Formula  Symmetry  Case  Method  Remark  Result
reaction 2 Ni(iPr-amd)2(g) + 7 AlI3(g) + 13/2 H2(g) → Ni2Al3(s) + 4 Al(iPr-amd)I2(g) + 13 HI(g)  -  iPr-amd: N,N'-diisopropylacetamidinate  RPBE//rev-vdW-DF2  this method missed its lab check, putting depositions too far uphill  reaction energy (electronic) -0.53 eV; reaction free energy ΔG(T = 200 °C, pi = 1 bar for each gas) -1.68 eV; reaction free energy ΔG(T = 300 °C, pi = 1 bar for each gas) -1.88 eV; reaction free energy ΔG(T = 400 °C, pi = 1 bar for each gas) -2.08 eV
a 6-atom Mg cluster on Si(111), with one CH3 on each top Si atom  -  lowest form found, unreacted with the surface  PBEsol  the same calculation in r2SCAN+rVV10 missed its lab check; a larger cell may hold a lower, longer shape; the heaped form may be barely stable, or a saddle  per-atom dissociation energy of the supported cluster into isolated adatoms 0.47 eV; energy to remove one atom from the cluster as an isolated adatom 0.58 eV; excess energy per atom relative to the bulk metal 1.19 eV; energy released per atom on forming the adsorbed cluster from free gas-phase atoms (positive if exothermic) 0.52 eV; E_4 + E_2 − EN (adsorbed clusters, N the total number of atoms) 0.91 eV; E_3 + E_3 − EN (adsorbed clusters, N the total number of atoms) 1.35 eV
aqueous Ge-O scission with F⁻ as the etching species (Ge(OH)3-OGe(OH)3 cluster for GeO2)  -  A-type (associative) path, +1 explicit H2O, 1 M etchant  ωB97M-V/SMD//B3LYP-D4  this method missed its lab check; with so few waters the separated reactants lie too high, so the etchant seems too reactive  ΔG(separated reactants → reactant complex) at 25 °C -34.8 kJ mol⁻¹; G_rel of the 1st TS (forming Ge–F bond, 25 °C, zero at separated reactants) -26.3 kJ mol⁻¹; Gibbs free energy of the intermediate (adduct) relative to the separated reactants at 25 °C -46.0 kJ mol⁻¹; G_rel(TS2) at 25 °C (Ge–O bond rupture, isolated reactants = 0) 15.1 kJ mol⁻¹; relative free energy of the product complex (PC) at 25 °C, with the sum of the isolated reactants set to zero -38.2 kJ mol⁻¹
compacted SiO2 glass  -  reaction Si-O + NH3 → Si-NH2 + H-O of one molecule with one Si-O bond, attack on Si bonded to 4 O, cleaving one typical 1.62 Å bond to O that bridges 2 Si at 137°  r2SCAN+rVV10  the glass is a bond-switching model; the attacked bond doesn't fully break  ΔE_ZPE at the TS (vs. free gas + empty glass) 0.01 eV
free-standing (10-11) film of hexagonal La2O3, space group P-3m1, 6 cation layers thick  -  5 H2O adsorbed per side per 55 Å², (2×1) surface unit cell, indices of the 3.9 × 3.9 × 6.1 Å bulk cell  PBEsol on r2SCAN+rVV10 geometries  not checked against measurements  relative energy with respect to bulk hexagonal P-3m1 and gas-phase H2O at 0 K -241.2 meV per cation
Ta(CH3)3Cl2* on Al3Ta(110) (Al-terminated) with 7.2 Cl per nm² pre-adsorbed  -  supercell area of 1.4 nm²  optB88-vdW//rev-vdW-DF2  the same calculation in rev-vdW-DF2 missed its lab check on clean surfaces; the surface itself rearranges; the layer rearranges into a lower form than its reference; the layer has a lower arrangement that the search missed; may include a further rebuilding of the surface  adsorption energy ΔE_ads (exothermic negative) -0.96 eV; shift in adsorption energy vs. the clean surface (positive if weaker) -0.30 eV
beta-Si3N4 (0001) (clean surface)  -  surface N atom (bonded to 2 Si, and to Si of the adsorbate; 0.1 Å below the adsorbate-free surface's top heavy atom) beside reacted SiMe2(NMe2)2 (split into C6H17N2Si (on N and Si) and H (on N)), adsorbate coverage of 0.67 per nm²  HSE06 ΔSCF on r2SCAN+rVV10 geometries  its lab check passed, but had no case like this; the surface is metastable, as it has a lower form; other products may be lower  N 1s binding energy (referenced to the vacuum level of the adsorbate-free surface, calibrated to one measured line) 403.22 eV; N 1s relative binding energy (substrate line set to zero) 0.56 eV
amorphous In-Ga oxide (In:Ga = 1:2)  -  O atom (neighbours Ga at 1.84 Å (which has 4 O), In at 2.08 Å (5 O), In at 2.27 Å (5 O)), defect-free, quenched sample 7, 1 eV broadening, energy scale calibrated to ZnO's measured peak  r2SCAN with half a core hole  such values missed their lab check; a learned potential made the glass  O K-edge absorption onset at a cross section of 0.25 Mb 531.28 eV; O K-edge XAS intensity-weighted average energy (IWAE, 528–548 eV) 538.70 eV; O K-edge XAS peak position (1st of 4 peaks) 533.0 eV; absorption peak position E_peak at the O K edge (peak 2 of 4) 535.7 eV; position of the 3rd of 4 oxygen K-edge X-ray absorption peaks 538.1 eV; 4th peak energy in O K-XANES (of 4 peaks) 542.2 eV
amorphous InGaZnO4 of low density (5.53 g/cm³)  -  In atom (bonded to 6 O; 3.98 Å from the defect) at an O vacancy with one H 2.5 Å away (charge -1; as H on metal; the missing O was bonded to 4 In; the metals nearest to the vacant site are In at 1.9 Å, In at 2.0 Å, In at 2.5 Å, In at 2.7 Å and Ga at 3.6 Å)  LAK on r2SCAN geometries  such values missed their lab check, which had only other elements; a learned potential made the glass; metals trap two of the electrons, and in HSE06 such forms are almost never as stable as charge +1; includes a lasting rearrangement of the glass  ¹¹⁵In C_Q 173 MHz
amorphous Ga-Zn oxide (Ga:Zn = 1:5)  -  O atom (neighbours Ga at 1.88 Å (which has 4 O), Zn at 1.99 Å (4 O), Zn at 2.00 Å (4 O), Zn at 2.08 Å (5 O)), defect-free, quenched sample 5  r2SCAN ΔSCF  not checked against measurements; a learned potential made the glass  O 1s core-level binding energy shift relative to the O average in the defect-free film 0.36 eV
HfZrO4  Pc  Al on Hf's site next to Ga on Hf's site, polar orthorhombic phase, Hf and Zr in alternate (001) planes, charge -1, spin 1/2, about C1 symmetry, nucleus: Ga with 4 O at 1.90 to 1.96 Å, part of the defect, 2.76 Å from the atom with the most spin  PBEsol on HSE06 geometries  this charge is never the stable one  CQ(⁶⁹Ga) 22.7 MHz; spin density integrated over the atom's Voronoi cell -0.001 electrons
amorphous W4N with one W atom replaced by Pd  -  unweighted average over sites  PBEsol on r2SCAN geometries  not checked against measurements; a learned potential made the glass  substitutional formation energy referenced to bulk Pd and bulk W 0.18 eV
formation of [Sc(C2H4NO2)2(H2O)3]⁺ from [Sc(C2H5NO2)(OH)(H2O)4]²⁺ and C2H4NO2⁻ with release of 2 H2O in aqueous solution  -  ligand, in any protonation state: glycinate  LC-ωPBE-D3(BJ)/SMD//B3LYP-D4 with no outer waters  the same calculation in ωB97M-V/SMD missed its lab check; the method's mean absolute error on like measurements is 10.4 log units  log10 of the stability constant at 25 °C 13.4
gaseous Cu(thd)2  -  name: bis(2,2,6,6-tetramethyl-3,5-heptanedionato)copper  ωB97M-V//ωB97X-D3(BJ)  -  energy change of the anion on relaxation from the neutral geometry -0.81 eV
amorphous InGaZnO_x (In/Ga/Zn molar ratio 10/1/1)  -  O atom (bonded to 2 In and 1 Ga; 2.85 Å from the defect) at an O vacancy holding one H (charge +1; as H on metal; the missing O was bonded to 3 In and 1 Ga; nearest metals Ga at 1.9 Å, In at 2.3 Å, In at 2.5 Å, In at 2.8 Å and In at 3.5 Å)  r²SCAN  such values missed their lab check; a learned potential made the glass  ¹⁷O C_Q 5.01 MHz; EFG tensor asymmetry 0.33
zincblende Si0.5Ge0.5  -  B_Si–F_i pair, an ordered alloy, charge -1, spin 1/2, about C3v symmetry, nucleus: Ge with 1 F at 2.20 Å and 3 Si at 2.36 Å, with the most spin  HSE06  this charge is never the stable one; probably depends on the cell's size  spin density integrated over the atom's Voronoi cell 0.301 electrons; PAW-sphere s spin population of the atom 0.018 electrons; l = 1 component of the spin population in the atom's PAW sphere 0.137 electrons; integrated d spin density inside the atomic PAW sphere 0.006 electrons
pristine Mo(110) slab  -  band of the symmetric Mo-C stretch of C bonded to two C and two Mo (mixed with the symmetric Mo-C stretch of CH bonded to two C and two Mo; skeletal bend at CH bonded to two C and two Mo; one mode per cell) at the reacting site after the step C5H5* → C5H4* + H* (earlier: Cp is adsorbed alone), 1.1 nm² surface cell  PBEsol  such values missed their lab check in r2SCAN+rVV10; the product may have lower forms  harmonic frequency 409 cm⁻¹
amorphous InGaZnO_x (In/Ga/Zn molar ratio 2/3/1)  -  O atom (neighbours Ga at 1.84 Å (which has 4 O), Ga at 1.86 Å (5 O), Zn at 1.92 Å (5 O)), non-defective cell, melt-quench realization 2, spectrum broadened by 1 eV, photon energies calibrated using the experimental ZnO peak  LAK with a full core hole on r2SCAN geometries  not checked against measurements; a learned potential made the glass  cross section at the 1st of 3 maxima in the O K-edge NEXAFS spectrum 0.95 Mb; absolute height of the 2nd of 3 peaks in the oxygen K-edge absorption spectrum 0.96 Mb; O K-edge XANES peak cross-section (peak 3 of 3) 0.88 Mb
aqueous oxidation of the Si-H bond of SiH(CH3)2-H (a cluster model of hydrogen-rich SiC or SiCO) by H2O2  -  1 M etchant, 3 extra explicit solvent waters, competing path to the lowest found, oxidation in multiple steps  PBE0-D3(BJ)/SMD//B3LYP-D4  this method missed its lab check  Δ‡G at 25 °C (greatest increase from the reactants or any preceding local minimum) 150.3 kJ mol⁻¹
amorphous phase of Y2O3  -  reaction Y-O + HCl → Y-Cl + H-O of one molecule with one Y-O bond, at a 2.23 Å Y–O bond taken as representative, attacked Y coordinated to 6 O, leaving O to 4 Y at angles of 104°, 110° and 115° to the bond, FS  r2SCAN+rVV10  a learned potential made the glass; other bonds change too; the molecule falls apart with no barrier; the attacked bond doesn't fully break  d(Y–O) between the attacked and leaving atoms 2.39 angstrom; distance from the molecule-derived Cl to the attacked Y site 3.15 angstrom; Cl(molecule)–H(transferred) distance 3.40 angstrom; O···H distance (leaving atom to transferred atom) 0.99 angstrom
pre-reaction complex of the gas-phase ligand exchange Sc(C2H5)Br2 + Zn(C2H5)2 → Sc(C2H5)2Br + Zn(C2H5)Br  -  in the singlet electronic state  ωB97X-D3(BJ)  -  molar entropy at 298 K and 1 bar referenced to the isolated reactants -210.9 J/(mol K); length of the additional Sc-Zn bond between the two reactants 2.61 angstrom; Sc–Zn Mayer BO (additional inter-reactant bond) 0.16; length of the additional Sc-C bond between the two reactants 2.61 angstrom; Sc–C Mayer BO (additional inter-reactant bond) 0.20; length of the additional Sc-H bond between the two reactants 2.24 angstrom
Bi at the Σ7 symmetric tilt GB with (321) boundary plane and [-111] rotation axis in fcc Cu  -  solute concentration at the boundary of 1 atom/0.96 nm²  RPBE  only its sign in r2SCAN was checked against measurements  Rice-Wang change in cleavage work per impurity atom (negative when embrittling), impurity left in place on cleavage -1.05 eV
amorphous phase of GeS2  -  one Xe atom, in the limiting constriction of one cell, whose centre lies 2.1 Å from the nearest atom of the undistorted network, shortest contact 3.35 Å for Xe···S  rev-vdW-DF2 on r2SCAN+rVV10 geometries  not checked against measurements; a learned potential made the glass; bonds of the glass change; the top is approximate, as no saddle converged  permeation barrier (highest point on the lowest-barrier path through the glass, relative to the free gas) 0.88 eV; migration barrier from the lowest-energy site to the highest saddle point on the most favorable path through the glass 1.03 eV
magnesium oxide  Fm-3m  Rh_Mg, charge -1, spin 1, about Oh symmetry, nucleus: O with 5 Mg at 1.97 to 2.09 Å and 1 Rh at 2.28 Å, 2.28 Å from the atom with the most spin, mean of 6 alike  HSE06  -  l = 1 component of the spin population in the atom's PAW sphere 0.044 electrons